Relaxed structures from a DFT study of Sn on In's site at the P core of the 90° Shockley partial in InP (F-43m)

They can include metastable forms and reference structures, such as a clean host or a free molecule. Learned potentials proposed many of the starting structures, and made any amorphous part.

The defect in the dipole's cell (In287P288Sn, charge -1), relaxed in r2SCAN:
576
Lattice="20.4103 -20.5032 0.021 22.9027 20.5032 -0.0398 0 0 16.707" pbc="T T T"
P 21.218 -17.526 0.026
In 23.614 -16.667 0.023
P 16.28 -14.095 0.028
P 23.505 -14.109 0.012
In 18.698 -13.241 0.024
P 11.421 -10.675 0.034
P 18.674 -10.678 0.014
In 13.845 -9.802 0.011
In 21.088 -9.824 0.007
P 21.135 -7.263 0.003
In 30.637 -6.507 0.009
In 8.952 -6.372 0.026
In 16.335 -6.394 0.002
P 8.854 -3.817 0.026
In 3.962 -2.983 0.021
In 18.934 -2.983 -0.005
P 39.645 -0.434 0.01
In 1.114 0.422 0.024
In 8.191 0.402 0.044
P 36.868 2.949 0.016
In 39.284 3.843 0.004
In 17.382 3.909 -0.01
P 31.906 6.325 0.035
P 24.607 6.414 -0.011
P 17.443 6.453 -0.002
In 34.32 7.241 0.01
In 19.833 7.294 -0.011
In 27.032 7.25 -0.005
P 19.837 9.845 -0.001
P 27.058 9.814 -0.004
In 15.034 10.651 0.019
In 22.235 10.699 -0.01
In 29.478 10.672 0.012
P 29.442 13.236 -0.005
P 22.178 13.254 -0.008
In 17.356 14.096 0.018
In 24.583 14.104 -0.012
P 24.453 16.659 -0.021
In 19.598 17.523 0.002
P 37.636 -3.855 0.061
In 33.016 -3.06 0.136
P 32.538 -0.579 0.093
P 3.539 -0.445 0.082
In 37.182 0.376 0.102
In 31.897 3.731 0.052
P 14.986 13.198 0.063
In 14.551 0.596 0.196
In 12.062 0.595 1.466
P 12.755 -3.722 1.935
In 12.672 -6.3 2.038
P 22.975 -0.428 2.05
In 25.44 0.422 1.956
P 11.431 3.038 2.016
P 25.728 2.977 2.049
In 28.191 3.787 2.047
In 6.76 3.892 2.04
In 13.792 3.944 2.045
In 9.07 7.279 2.029
P 17.626 -17.509 2.12
In 20.033 -16.653 2.116
P 19.916 -14.096 2.107
P 27.087 -14.065 2.07
In 15.032 -13.272 2.119
In 22.32 -13.244 2.1
P 15.036 -10.689 2.106
P 22.283 -10.687 2.093
P 29.452 -10.683 2.07
In 31.864 -9.894 2.079
In 10.217 -9.771 2.125
In 17.463 -9.824 2.103
In 24.681 -9.825 2.089
P 31.844 -7.36 2.073
P 17.517 -7.257 2.104
P 24.71 -7.27 2.085
P 10.232 -7.183 2.112
In 19.944 -6.402 2.092
In 27.11 -6.423 2.077
P 27.211 -3.867 2.068
P 5.223 -3.821 2.12
P 20.103 -3.841 2.094
In 22.531 -2.965 2.069
In 29.608 -3.029 2.072
In 15.281 -2.927 2.06
In 36.474 -2.892 2.145
P 30.018 -0.475 2.122
P 15.912 -0.441 2.115
P 35.854 -0.425 2.134
In 4.788 0.427 2.147
In 18.284 0.429 2.099
In 40.859 0.439 2.071
P 4.396 2.973 2.085
P 18.513 2.987 2.076
In 35.599 3.698 2.126
In 20.906 3.859 2.072
P 35.51 6.304 2.093
P 21.007 6.417 2.077
P 28.256 6.364 2.071
P 13.845 6.478 2.075
In 30.691 7.21 2.122
In 16.245 7.279 2.085
In 23.409 7.281 2.076
P 16.24 9.825 2.1
P 23.437 9.84 2.08
P 30.712 9.798 2.098
In 18.629 10.684 2.085
In 25.849 10.695 2.08
P 18.573 13.235 2.089
P 25.811 13.256 2.079
In 20.961 14.098 2.081
In 28.228 14.122 2.085
P 20.829 16.649 2.072
In 23.217 17.51 2.066
P 22.857 20.057 2.067
In 34.199 -6.437 2.165
In 7.646 -2.918 2.152
P 33.06 2.819 2.219
P 34.139 -3.887 2.251
P 7.243 -0.38 2.262
Sn 32.551 0.272 2.43
P 12.325 -0.421 3.857
In 37.272 0.411 4.036
P 30.645 -4.081 4.132
In 11.646 -2.885 4.093
P 26.423 -0.442 4.146
In 28.8 0.429 4.106
P 14.929 2.974 4.117
In 10.272 3.937 4.115
In 24.516 3.852 4.135
P 10.263 6.479 4.119
In 27.042 7.272 4.148
P 21.231 -17.52 4.204
In 23.631 -16.664 4.198
P 16.293 -14.09 4.2
P 23.51 -14.109 4.188
In 25.905 -13.255 4.176
In 18.709 -13.238 4.194
P 11.42 -10.688 4.206
P 18.681 -10.679 4.187
P 25.854 -10.702 4.173
In 28.252 -9.876 4.162
In 13.833 -9.772 4.183
In 21.093 -9.827 4.182
P 21.137 -7.269 4.177
P 28.244 -7.336 4.163
P 13.859 -7.186 4.16
In 30.657 -6.601 4.167
In 16.309 -6.365 4.187
In 23.541 -6.401 4.17
In 9.03 -6.241 4.202
P 37.687 -3.869 4.18
P 16.431 -3.801 4.191
P 23.68 -3.845 4.164
P 9.067 -3.634 4.209
In 3.937 -2.993 4.199
In 18.899 -2.962 4.172
In 26.087 -2.99 4.156
P 3.547 -0.45 4.191
P 19.366 -0.43 4.226
P 39.714 -0.428 4.165
In 1.141 0.431 4.177
In 14.721 0.401 4.192
In 21.799 0.439 4.156
P 29.351 2.943 4.191
P 22.094 2.991 4.154
P 36.9 2.966 4.204
P 7.881 3.102 4.15
In 17.316 3.838 4.155
In 39.309 3.854 4.169
P 31.892 6.301 4.227
P 17.41 6.398 4.169
P 24.621 6.417 4.154
In 34.313 7.225 4.179
In 12.66 7.292 4.163
In 19.804 7.261 4.164
P 12.645 9.83 4.164
P 19.824 9.817 4.168
P 27.082 9.843 4.161
In 15.041 10.66 4.184
In 22.221 10.682 4.168
In 29.506 10.722 4.172
P 15.003 13.205 4.206
P 22.169 13.238 4.167
P 29.51 13.306 4.165
In 17.379 14.087 4.175
In 24.572 14.093 4.165
P 24.436 16.647 4.159
In 19.64 17.527 4.162
In 31.858 3.703 4.312
In 32.947 -3.15 4.385
In 8.365 0.584 4.391
P 32.324 -0.654 5.046
In 10.851 0.586 5.657
P 30.264 -0.631 5.934
P 27.213 -3.888 6.246
In 29.616 -3.122 6.204
P 36.233 -0.473 6.183
In 40.9 0.446 6.237
In 25.324 0.468 6.241
P 11.439 3.035 6.179
P 18.489 2.983 6.248
P 25.687 3.01 6.245
In 20.895 3.846 6.238
In 13.829 3.858 6.221
In 28.124 3.874 6.235
P 13.841 6.414 6.232
P 21.001 6.408 6.25
In 9.071 7.275 6.219
In 23.407 7.268 6.242
In 25.845 10.679 6.25
In 28.216 14.1 6.247
P 22.91 20.072 6.25
P 17.623 -17.508 6.303
In 20.034 -16.654 6.296
P 19.914 -14.096 6.286
P 27.087 -14.068 6.278
In 15.078 -13.22 6.285
In 22.321 -13.246 6.278
P 15.054 -10.653 6.269
P 22.283 -10.687 6.272
P 29.453 -10.682 6.254
In 31.858 -9.875 6.278
In 10.218 -9.77 6.289
In 17.48 -9.812 6.273
In 24.682 -9.825 6.259
P 17.527 -7.253 6.262
P 24.712 -7.27 6.258
P 31.85 -7.336 6.28
P 10.23 -7.182 6.288
In 34.239 -6.507 6.335
In 19.95 -6.401 6.263
In 27.117 -6.443 6.254
In 12.67 -6.3 6.271
P 5.202 -3.85 6.277
P 20.098 -3.846 6.253
P 12.742 -3.716 6.275
In 22.52 -2.974 6.251
In 36.532 -3.023 6.275
In 7.613 -2.925 6.275
In 15.248 -2.91 6.301
P 6.998 -0.436 6.325
P 22.928 -0.434 6.258
In 4.63 0.421 6.315
In 18.125 0.437 6.3
P 4.386 2.98 6.274
In 35.671 3.845 6.293
In 6.761 3.884 6.266
P 28.233 6.428 6.256
P 35.563 6.407 6.273
In 30.676 7.248 6.285
In 16.23 7.263 6.255
P 16.235 9.814 6.267
P 23.432 9.828 6.253
P 30.706 9.826 6.266
In 18.63 10.666 6.256
P 18.582 13.217 6.253
P 25.801 13.239 6.251
In 20.968 14.094 6.258
P 20.841 16.648 6.251
In 23.228 17.517 6.253
P 34.202 -3.962 6.416
P 15.664 -0.374 6.415
P 33.245 2.924 6.406
In 33.93 0.457 6.755
P 10.579 -0.437 8.035
In 29.111 0.453 8.138
P 26.628 -0.426 8.234
P 25.875 -10.653 8.349
In 28.28 -9.822 8.34
P 28.304 -7.269 8.343
P 13.892 -7.228 8.336
In 23.546 -6.396 8.347
P 30.789 -3.875 8.334
P 16.48 -3.84 8.348
P 23.694 -3.835 8.337
In 18.924 -2.981 8.348
In 26.103 -2.957 8.318
In 11.271 -2.905 8.268
P 19.356 -0.447 8.344
P 39.775 -0.449 8.341
In 37.383 0.398 8.252
In 21.755 0.451 8.327
P 7.938 2.978 8.332
P 22.07 2.999 8.337
P 29.395 2.988 8.288
P 15.009 3.107 8.333
In 10.298 3.889 8.278
In 17.383 3.91 8.341
In 24.488 3.872 8.332
P 10.258 6.437 8.3
P 24.599 6.427 8.343
P 17.442 6.454 8.344
In 12.66 7.246 8.319
In 19.834 7.292 8.342
In 27.02 7.272 8.35
P 12.651 9.786 8.326
P 19.837 9.844 8.35
P 27.052 9.832 8.35
In 22.237 10.693 8.346
P 22.18 13.249 8.349
P 29.44 13.243 8.345
In 17.392 14.037 8.348
In 24.586 14.099 8.345
P 24.459 16.655 8.341
In 19.644 17.496 8.346
P 21.231 -17.521 8.387
In 23.625 -16.658 8.38
P 16.286 -14.087 8.381
P 23.518 -14.098 8.367
In 18.706 -13.236 8.375
In 25.9 -13.202 8.351
P 11.418 -10.666 8.386
P 18.677 -10.674 8.366
In 13.843 -9.798 8.363
In 21.092 -9.821 8.359
P 21.136 -7.26 8.355
In 8.95 -6.368 8.379
In 16.332 -6.393 8.355
In 30.706 -6.439 8.357
P 37.696 -3.921 8.361
P 8.852 -3.813 8.38
In 3.968 -2.987 8.38
P 3.562 -0.446 8.449
In 1.147 0.429 8.406
In 8.188 0.402 8.4
P 36.893 2.938 8.375
In 31.88 3.779 8.427
In 39.304 3.856 8.356
P 31.889 6.359 8.378
In 34.312 7.253 8.359
In 15.043 10.632 8.364
In 29.475 10.68 8.357
P 15.006 13.178 8.406
In 14.553 0.594 8.55
In 33.194 -3.087 8.58
P 33.947 -0.62 9.201
In 12.063 0.593 9.82
P 35.981 -0.619 10.152
P 12.755 -3.718 10.289
P 30.008 -0.504 10.279
In 25.384 0.449 10.329
P 27.085 -14.065 10.424
P 22.286 -10.684 10.445
P 29.447 -10.687 10.424
In 31.859 -9.91 10.428
In 24.685 -9.823 10.44
P 31.843 -7.376 10.426
P 24.716 -7.268 10.433
In 19.941 -6.402 10.444
In 27.117 -6.425 10.425
In 12.673 -6.295 10.392
P 27.218 -3.867 10.405
P 20.095 -3.841 10.445
In 22.52 -2.965 10.42
In 29.616 -3.048 10.409
In 15.281 -2.925 10.416
P 22.943 -0.424 10.4
In 40.865 0.448 10.449
P 4.397 2.973 10.444
P 11.432 3.036 10.369
P 18.511 2.991 10.432
P 25.711 2.996 10.403
In 35.549 3.716 10.444
In 28.167 3.825 10.41
In 6.76 3.892 10.395
In 13.794 3.941 10.398
In 20.903 3.864 10.435
P 35.51 6.317 10.435
P 21.005 6.422 10.437
P 28.247 6.393 10.426
P 13.846 6.474 10.428
In 9.068 7.275 10.381
In 16.248 7.27 10.437
In 23.409 7.282 10.439
P 23.435 9.841 10.441
P 30.708 9.824 10.447
In 18.633 10.673 10.444
In 25.848 10.696 10.443
P 25.809 13.257 10.441
In 20.966 14.088 10.441
In 28.228 14.119 10.442
P 20.834 16.642 10.44
In 23.223 17.507 10.429
P 22.857 20.056 10.435
P 17.634 -17.506 10.476
In 20.043 -16.648 10.474
P 19.917 -14.094 10.461
In 15.032 -13.266 10.468
In 22.323 -13.242 10.454
P 15.037 -10.685 10.458
In 10.217 -9.761 10.478
In 17.463 -9.823 10.456
P 17.515 -7.256 10.456
P 10.232 -7.175 10.465
In 34.225 -6.554 10.543
P 5.224 -3.823 10.481
In 36.515 -3.13 10.462
In 7.647 -2.92 10.509
P 15.912 -0.439 10.474
In 4.793 0.427 10.517
In 18.283 0.433 10.463
In 30.68 7.243 10.47
P 16.243 9.814 10.453
P 18.577 13.224 10.454
P 7.246 -0.381 10.622
P 33.033 2.884 10.558
P 34.172 -4.021 10.692
In 32.314 0.414 10.873
P 12.326 -0.42 12.213
In 28.818 0.418 12.33
In 11.647 -2.884 12.45
In 37.095 0.423 12.434
P 23.506 -14.111 12.543
In 25.901 -13.258 12.53
In 18.698 -13.249 12.546
P 18.675 -10.688 12.539
P 25.849 -10.706 12.526
In 28.246 -9.881 12.517
In 13.836 -9.765 12.537
In 21.088 -9.832 12.533
P 21.134 -7.273 12.526
P 28.238 -7.341 12.514
P 13.862 -7.18 12.513
In 30.653 -6.61 12.517
In 16.312 -6.362 12.541
In 23.537 -6.403 12.517
P 30.633 -4.092 12.473
P 16.435 -3.798 12.546
P 23.676 -3.847 12.506
In 18.903 -2.96 12.53
In 26.081 -2.987 12.49
P 26.434 -0.44 12.465
P 39.571 -0.437 12.457
In 21.81 0.438 12.533
P 29.364 2.938 12.508
P 14.929 2.975 12.473
P 22.096 2.991 12.514
P 36.854 2.972 12.519
P 7.882 3.099 12.504
In 17.317 3.839 12.514
In 24.518 3.848 12.508
In 39.291 3.837 12.511
In 10.272 3.932 12.468
P 17.409 6.399 12.527
P 24.623 6.414 12.517
P 10.26 6.473 12.47
In 34.315 7.239 12.527
In 12.657 7.283 12.516
In 19.803 7.264 12.526
In 27.046 7.268 12.522
P 12.641 9.82 12.516
P 19.82 9.822 12.536
P 27.084 9.84 12.523
In 22.219 10.683 12.53
In 29.506 10.722 12.535
P 22.165 13.241 12.535
P 29.512 13.305 12.523
In 17.379 14.062 12.548
In 24.57 14.093 12.527
P 24.431 16.648 12.525
In 19.623 17.523 12.517
P 21.23 -17.523 12.563
In 23.63 -16.666 12.555
P 16.279 -14.104 12.55
P 11.423 -10.676 12.556
In 9.031 -6.241 12.559
P 37.679 -3.886 12.582
P 9.069 -3.635 12.566
In 3.934 -2.995 12.559
P 3.532 -0.452 12.554
P 19.375 -0.429 12.587
In 1.121 0.426 12.553
In 14.722 0.402 12.55
In 31.854 3.785 12.635
P 31.881 6.361 12.578
In 15.048 10.618 12.551
P 15.016 13.153 12.597
In 32.925 -3.136 12.746
In 8.369 0.582 12.748
P 32.241 -0.648 13.268
In 10.853 0.586 14.014
P 30.187 -0.669 14.185
P 11.439 3.035 14.534
P 17.595 -17.517 14.648
In 20.014 -16.668 14.646
P 19.899 -14.108 14.639
P 27.083 -14.074 14.631
In 22.307 -13.257 14.631
In 15.08 -13.218 14.64
P 15.056 -10.651 14.621
P 22.27 -10.698 14.624
P 29.445 -10.693 14.607
In 31.85 -9.886 14.628
In 10.221 -9.773 14.647
In 17.482 -9.811 14.626
In 24.669 -9.836 14.611
P 31.826 -7.352 14.636
P 17.531 -7.252 14.615
P 24.692 -7.283 14.607
P 10.233 -7.185 14.643
In 27.093 -6.454 14.601
In 19.954 -6.401 14.616
In 12.672 -6.3 14.626
P 5.204 -3.852 14.633
P 27.168 -3.903 14.587
P 20.109 -3.845 14.606
P 12.745 -3.716 14.63
In 29.573 -3.161 14.55
In 22.534 -2.974 14.607
In 7.614 -2.926 14.631
P 36.15 -0.472 14.599
P 22.98 -0.438 14.614
In 25.405 0.436 14.625
In 40.76 0.425 14.589
P 4.386 2.977 14.628
P 18.491 2.983 14.605
P 25.708 2.989 14.602
In 20.898 3.844 14.599
In 28.154 3.821 14.592
In 6.76 3.88 14.619
In 13.828 3.859 14.576
In 35.648 3.856 14.642
P 13.839 6.415 14.588
P 21.003 6.406 14.607
P 28.247 6.39 14.615
P 35.567 6.417 14.618
In 9.068 7.267 14.571
In 16.231 7.257 14.618
In 23.409 7.265 14.602
P 16.237 9.806 14.642
P 23.434 9.826 14.611
P 30.707 9.824 14.63
In 18.623 10.68 14.624
In 25.847 10.676 14.61
P 18.567 13.235 14.643
P 25.803 13.236 14.608
In 20.954 14.107 14.618
In 28.217 14.097 14.605
P 20.813 16.665 14.617
In 23.204 17.526 14.609
P 22.814 20.074 14.592
In 34.213 -6.519 14.691
In 36.47 -3.024 14.66
In 15.252 -2.91 14.657
P 6.998 -0.438 14.679
In 4.63 0.419 14.669
In 18.131 0.436 14.66
P 33.236 2.962 14.695
In 30.677 7.246 14.662
P 34.153 -3.983 14.769
P 15.669 -0.374 14.772
In 33.822 0.468 14.951
P 10.58 -0.439 16.389
In 29.374 0.36 16.515
In 11.272 -2.907 16.621
P 26.743 -0.444 16.609
P 29.434 2.93 16.645
In 10.298 3.892 16.632
In 25.888 -13.22 16.704
P 25.851 -10.676 16.702
In 28.254 -9.858 16.693
P 28.245 -7.315 16.695
P 13.895 -7.231 16.69
In 23.545 -6.398 16.702
P 30.663 -3.978 16.688
P 16.488 -3.841 16.701
P 23.702 -3.839 16.694
In 26.11 -2.943 16.68
P 19.377 -0.449 16.695
In 21.787 0.438 16.679
P 7.939 2.978 16.685
P 22.083 2.99 16.69
P 15.009 3.108 16.688
In 24.505 3.857 16.685
P 10.258 6.438 16.654
In 12.659 7.251 16.674
P 12.647 9.792 16.682
